CaPd2GaGe in #129 | r²SCAN | real part of the relative permittivity at 633 nm -11 | imaginary part of the dielectric function at 633 nm 9.2